transition-state theory on ωB97M-V//r2SCAN+rVV10 gives Hf(NO3)4 adsorbed on amorphous SiO2 with 4.1×10¹⁴ OH/cm² (1.45 nm² periodic slab, gas held at 10 Pa) (remark: not checked against measurements; one patch of a glass that a learned potential made; the slab has a lower form) a log10 of the equilibrium fractional coverage by the intact molecule, ignoring reactions (250 °C) of -2.2.
transition-state theory on rev-vdW-DF2//r2SCAN+rVV10 predicts that the reaction O-H* + AlMe3 → O-AlMe2* + CH4 (AlMe3 = trimethylaluminium) on amorphous HfO2 with 6.7×10¹⁴ OH/cm² (1.19 nm² periodic slab, gas held at 10 Pa) (remark: this method missed its lab check on sticking probabilities; one patch of a glass that a learned potential made) has a log10 of the net rate per site in s⁻¹, ignoring competing reactions (150 °C) of 4.5, a log10 of the net rate per site in s⁻¹, ignoring competing reactions (250 °C) of 4.4, a log10 of the net rate per site in s⁻¹, ignoring competing reactions (350 °C) of 4.4 and a log10 of the net rate per site in s⁻¹, ignoring competing reactions (450 °C) of 4.4.
r2SCAN+rVV10 gives a free-standing (001) slab of tetragonal (P42/nmc) Hf0.5Zr0.5O2 with 2 cation layers (hkl for a 3.6 × 3.6 × 5.2 Å cell, Hf/Zr planes alternating, 2 × (O → 2 F) per face per 26 Å²) (remark: not checked against measurements) an energy of the crystal that it was cut from relative to the bulk monoclinic (P21/c) phase of 94.5 meV per cation.
transition-state theory on r2SCAN+rVV10 (no better than guessing on published processes) gives the initial uptake of bis(ethylcyclopentadienyl)ruthenium after the inhibitor (dimethylamino)trimethylsilane (100 Pa; a full layer wherever it stays) on bare Ru(0001) versus amorphous TiO2 with 4.1 OH per nm² (precursor at 10 Pa) (remark: this method missed its lab check on sticking probabilities; first steps on ideal surfaces, not a film's selectivity; one patch of a glass that a learned potential made; this approach missed its lab check on selectivity; uptake on Ru(0001) is rough; uptake on TiO2 is rough) a log10 of the uptake rate on Ru(0001) over that on TiO2 (150 °C) of 41.2, a log10 of the uptake rate on Ru(0001) over that on TiO2 (250 °C) of 33.2 and a log10 of the uptake rate on Ru(0001) over that on TiO2 (350 °C) of 27.7.
ωB97M-V//ωB97X-D3(BJ) predicts that gaseous MoCl4(NEtMe)⁺ (cation of: tetrachloro(ethylmethylamido)molybdenum) (remark: the ion is at best metastable) has a ground-state spin multiplicity of 1.
HSE06 on r2SCAN+rVV10 geometries predicts that 2H-stacked MoSe2 (P63/mmc) in which niobium substitutes for 4.17% of the molybdenum atoms (impurity density 6.7×10²⁰ cm⁻³) (layered bulk crystal, periodic neutral dopants, pristine r2SCAN+rVV10 cell, no SOC) (remark: this method missed its lab check) has a theoretical change in the band gap (undoped host with as many holes in jellium) of -0.033 eV.
r2SCAN gives an O atom (neighbours Zn at 1.94 Å (which has 3 O), Zn at 1.95 Å (4 O), In at 2.10 Å (6 O), Zn at 2.16 Å (4 O); 2.48 Å from the defect) at interstitial H (charge -1; as H on metal; nearest metals Zn at 1.7 Å, Zn at 1.8 Å, Zn at 2.5 Å, Zn at 2.6 Å and Zn at 3.0 Å) in amorphous In-Zn-O with In:Zn = 1:3 (remark: such values missed their lab check; a learned potential made the glass; usually not the lowest form at this charge; includes a lasting rearrangement of the glass) a quadrupole coupling C_Q of ¹⁷O of 2.79 MHz and a field-gradient asymmetry η of 0.22.
r2SCAN+rVV10+SOC predicts that 2H-WSe2 (monolayer, free-standing), defect: V_Se (remark: such values missed their lab check) has a transition level above valence band (0/-1) of 1.29 eV, a transition level below conduction band (0/-1) of 0.12 eV and a transition level relative to the vacuum level (0/-1) of -3.80 eV.